{"compound": "B₂PAs", "space_group": "P4̄m2, tetragonal", "system": "at 4 GPa", "method": "LDA", "remark": "doubtful", "εs": 9.7}
{"compound": "B3 beryllium selenide", "method": "PBEsol", "εs": 7.7}
{"compound": "Mg₅S₄Te", "space_group": "I4̄m2, tetragonal", "system": "-2% biaxial strain in the (001) plane", "method": "r2SCAN+D3(BJ)-ATM", "εs": 6.5}
{"compound": "cotunnite-type calcium chloride", "space_group": "Pnma, orthorhombic", "method": "r²SCAN", "εs": 12.9, "expt.": "CaCl2 (deformed rutile, Pnnm): static permittivity 10.5"}
{"compound": "Be₂HgZnSe₄", "space_group": "Cm, monoclinic", "system": "+5.4% shear strain between [100] and [010]", "method": "PBEsol", "remark": "doubtful", "εs": 11.9}
{"compound": "Ca₂SiGeO₆", "space_group": "Fm3̄m, cubic", "system": "on the lattice of Sr2SiGeO6", "method": "PBEsol", "εs": 53.8}
{"compound": "CaHe2TiF6", "space_group": "Fm-3m", "method": "PBEsol", "εs": 6.4}
{"compound": "PdHgF₆", "space_group": "R3̄, rhombohedral", "system": "on the lattice of NiHgF6", "method": "r²SCAN", "εs": 7.2}
{"compound": "SrPbSn₂O₆", "space_group": "R3, rhombohedral", "system": "+1.6% uniaxial strain along [0001]", "method": "r²SCAN", "εs": 13.1}
{"compound": "Bi2Sn2O7", "space_group": "C2/m", "system": "at 12 GPa", "method": "r2SCAN+D3(BJ)", "εs": 30.4}
{"compound": "BaCu₂TiS₃Se", "space_group": "P1, triclinic", "method": "r²SCAN", "remark": "doubtful", "εs": 12.5}
{"compound": "tetragonal lanthanum fluoride selenide", "method": "LDA", "remark": "doubtful", "εs": 16.9}
{"compound": "La₄Se₅S", "space_group": "P1̄, triclinic", "method": "PBEsol", "εs": 18.5}
{"compound": "SrLa₂S₂H₄", "space_group": "I4/mmm, tetragonal", "method": "SOGGA", "εs": 14.2}
{"compound": "AlGa₃O₄", "space_group": "P1, triclinic", "method": "r²SCAN", "εs": 7.2}
{"compound": "MgNaAgSnS₄", "space_group": "I4̄, tetragonal", "method": "PBEsol", "εs": 8.0}
{"compound": "BeMg₄Se₅", "space_group": "I4̄, tetragonal", "method": "r²SCAN", "εs": 7.1}
{"compound": "La2Sc3In2N7", "space_group": "R3m", "method": "r²SCAN", "remark": "doubtful", "εs": 84.0}
{"compound": "Y₂AlInO₆", "space_group": "Cm, monoclinic", "method": "r²SCAN", "εs": 12.2}
{"compound": "LuCuSnS₃", "space_group": "P2₁/m, monoclinic", "method": "r²SCAN", "εs": 23.0}
{"compound": "BaHN", "space_group": "Pnma", "method": "r2SCAN+D3(BJ)", "εs": 20.4}
{"compound": "Li₂RbPS₄", "space_group": "I4̄2m, tetragonal", "method": "SOGGA", "εs": 7.4}
{"compound": "Rb₂PdAsP", "space_group": "P2₁/m, monoclinic", "system": "+2.4% biaxial strain in the (001) plane", "method": "r²SCAN", "εs": 11.9}
{"compound": "InGaB₄N₆", "space_group": "Cm, monoclinic", "method": "r²SCAN", "remark": "doubtful", "εs": 10.6}
{"compound": "RbCdIrBr₄Cl₂", "space_group": "C2, monoclinic", "method": "PBEsol", "εs": 6.3}
{"compound": "LaGaOS2", "space_group": "Pbcm", "method": "PBEsol", "εs": 23.0}
{"compound": "CaC₄S₄", "space_group": "I4₁/amd, tetragonal", "method": "r2SCAN+D3(BJ)", "εs": 8.2}
{"compound": "La3YIn4S12", "space_group": "Pm", "method": "r²SCAN", "εs": 23.1}
{"compound": "LiNbO3-type magnesium metatitanate", "method": "N12", "εs": 23.0, "expt.": "MgTiO3 (R-3): static permittivity 17"}
{"compound": "InGaAlN3", "space_group": "P63mc", "method": "PBEsol", "remark": "doubtful", "εs": 11.1}
{"compound": "RbZnInBr₆", "space_group": "P312, trigonal", "method": "r2SCAN+D3(BJ)-ATM", "εs": 7.5}
{"compound": "In₄SnO₈", "space_group": "C2/m, monoclinic", "system": "-2.4% uniaxial strain along [001]", "method": "PBEsol", "remark": "doubtful", "εs": 11.3}